DFT results

Compound & Symmetry & Method & Result \\
\hline
AuCu3-type YSn3 & - & phonons alone in r2SCAN, at 300 K & r2SCAN electron mean free path at room temperature 3.6 nm \\
Co3Ni & Pm-3m, No. 221 & DFT-r2SCAN & rigidity modulus 87 GPa; tensile modulus 230 GPa \\
Ca2Tm3As3TeS & Cm, No. 8 & DFT-r2SCAN & rigidity modulus 48 GPa; tensile modulus 117 GPa \\
ordered InSe0.5S0.5 & R3m, No. 160 & r2SCAN+rVV10 & rigidity modulus 16 GPa; tensile modulus 41 GPa \\